Crystal & Space group & measured & Functional & Remark & Result \\
\hline
Gd$_2$Mo$_4$O$_{15}$ & P$\bar{1}$, no. 2 & - & HSE06 & - & calculated E$_g$^dir 3.84 eV \\
K2SnTe5 & I4/mcm & - & HSE06 & - & calculated E$_g$^dir 1.05 eV \\
LaZnPO & P4/nmm, no. 129 & band gap 1.5 eV (approximate) & HSE06 & - & calculated E$_g$^dir 1.48 eV; volumetric mass density 5.73 g/cm^3; formation energy with respect to competing phases -102 meV/atom \\
Ba$_2$ZnO$_3$ & C2/c, no. 15 & - & HSE06 & - & calculated E$_g$^dir 4.44 eV; calculated electronic band gap E$_g$ with SOC included 4.43 eV; volumetric mass density 6.15 g/cm^3; formation energy with respect to competing phases -18 meV/atom \\
ScInTe$_3$ & R3m, no. 160 & - & HSE06 & - & calculated E$_g$^dir 1.31 eV; calculated electronic band gap E$_g$ with SOC included 0.92 eV \\
SmTmO$_3$ & Pnma, no. 62 & - & HSE06 & 4f levels left out & calculated E$_g$^dir 6.40 eV; calculated electronic band gap E$_g$ with SOC included 6.37 eV \\
HfMo$_2$O$_8$ & C2/m, no. 12 & - & HSE06 & - & calculated E$_g$^dir 4.56 eV; calculated electronic band gap E$_g$ with SOC included 4.42 eV \\
K$_2$Pb$_2$Ge$_2$O$_7$ & P$\bar{3}$, no. 147 & - & HSE06 & - & calculated E$_g$^dir 4.36 eV \\